crystal & space group & system & method & remark & result \\
\hline
suspended 6-cation-layer-thick TiO2 membrane cut parallel to the (001) plane of anatase (I41/amd) & - & (2×2) cell, 1 H2O(ads)/57 Å² on each side & PBEsol on r2SCAN+rVV10 geometries & the same calculation in r2SCAN+rVV10 missed its lab check & surface energy (mean of both faces, relative to the crystal and free H2O at 0 K) 0.71 J/m2; energy change from the bare film (per H2O taken up, negative if favorable) -1.390 eV \\
the gas-phase ion-pair formation e⁻ + C2H5 → CH3CH⁺ (rearranged) + H⁻ + e⁻ & - & parent molecule: ethyl radical & r2SCAN-D4//ωB97X-D3(BJ) & not checked against measurements & thermochemical threshold energy at 0 K 11.25 eV \\
one Mo adatom on 0.25 ML C/Cu(100) & - & - & DFT (PBEsol) & not checked against measurements; the adatom is metastable, as it's lower once it enters or rearranges the surface; it may sink or react before it hops; the added element's arrangement is assumed & hopping diffusion barrier in the easiest direction 0.405 eV \\
gas-phase reaction MoF5I → MoF5 + I & - & - & a collision-limit estimate on PBE0-D3(BJ) & not checked against measurements & log10 of an upper bound on the high-pressure rate constant in s⁻¹ (200 °C) 10.6; log10 of an upper bound on the high-pressure rate constant in s⁻¹ (300 °C) 11.7; log10 of an upper bound on the high-pressure rate constant in s⁻¹ (400 °C) 12.5 \\
Si & - & osmium interstitial (Os_i), charge -1, spin 1/2, about D2d symmetry, nucleus: Os with 10 Si at 2.46 to 2.71 Å, part of the defect and with the most spin & PBEsol on HSE06 geometries & - & net spin on the atom (in its Voronoi cell) 0.254 electrons \\
MoSi2 & #139 & cleavage on the (001) plane, C11b-type, Si/Si cleavage, interplanar distance 1.33 Å at the cut & DFT (r2SCAN) & not checked against measurements & relaxed work of separation (both faces together, in the 1×1 cell) 4.92 J/m²; rigid work of separation (both faces together, unrelaxed) 5.03 J/m²; peak traction (in rigid separation) 35.5 GPa; opening at the peak traction 0.6 Å; rigid work of separation per broken bond 0.54 eV \\
amorphous InGaZnO4 (a-InGaZnO4) & - & O atom (bonded to 2 In and 1 Zn; 3.45 Å from the defect) at interstitial H (charge +1; as a hydroxyl; nearest metals In at 2.5 Å, In at 2.7 Å, In at 2.7 Å, Ga at 2.7 Å and Ga at 2.8 Å) & DFT (r2SCAN) & such values missed their lab check; a learned potential made the glass & quadrupole coupling C_Q of ¹⁷O 5.61 MHz; field-gradient asymmetry η 0.53 \\
aqueous half-reaction [WO(OH)4(H2O)]⁻ + H⁺ + e⁻ ⇌ [W(OH)5(H2O)]⁻ & - & - & ωB97M-V/SMD//B3LYP-D4 with no outer waters & this method missed its lab check; the method's mean absolute error on like measurements is 0.49 V & standard reduction potential vs SHE -1.21 V \\
(101) face of alpha-cristobalite SiO2 with 2.4 O-bound trimethylsilyl groups and 2.4 OH groups per square nanometre & - & C atom (bonded to 3 H and Al; one of 2 alike) of intact adsorbed AlMe2Cl, coverage = 0.61/nm2 & PBEsol ΔSCF on r2SCAN+rVV10 geometries & its lab check passed, but had no case like this; one of several forms of this termination & core-level C 1s binding energy (from the vacuum level of the adsorbate-free surface, calibrated to one measured line) 288.09 eV \\
a Si dangling bond (backed by two Si and one O) with added H near the interface of HfO2/nitrided SiO2 on Si(001) & - & 0.4 Å into the Si from interface 1, the upper (001) face of Si against SiO2 & DFT (r2SCAN) & one site in one model; a lower structure may be missing; the same calculation in HSE06 missed its lab check & binding energy (positive if bound) relative to interstitial H 6.5 Å into the Si (Fermi level at the VBM of Si) 2.31 eV; binding energy (positive if bound) relative to interstitial H 6.5 Å into the Si (Fermi level at mid-gap of Si) 2.70 eV; binding energy (positive if bound) relative to interstitial H 6.5 Å into the Si (Fermi level at the CBM of Si) 2.65 eV \\
surface Si vacancy on L1_2-Ni3Si(110) with Ni/Si termination & - & non-reconstructed surface, lowest-γ termination & RPBE & the same calculation in r2SCAN missed its lab check on pure metals' adatoms; a lower path may exist; uses lower magnetic states in which it wasn't relaxed & migration barrier (along [001]) 1.57 eV; activation energy of diffusion, formation plus migration (along [001], stoichiometric crystal at 300 °C) 2.34 eV \\
the reaction CpH* → (Cp)* + H* on N/Ti-terminated TiN(100) & - & - & harmonic transition-state theory on r2SCAN+rVV10//rev-vdW-DF2 & the same calculation in rev-vdW-DF2 missed its lab check on barriers & log10 of the forward rate constant in s⁻¹ (200 °C) 7.8; log10 of the forward rate constant in s⁻¹ (300 °C) 8.6; log10 of the forward rate constant in s⁻¹ (400 °C) 9.2; log10 of the backward rate constant in s⁻¹ (300 °C, per site at unit coverages) 2.9; log10 of the reaction probability per collision from the gas (300 °C) -0.9 \\